| Formula | Space group | Method | Atomic volume [A^3/atom] |
|---|---|---|---|
| HfSb2Ta | P21 | PBEsol | 20.4 |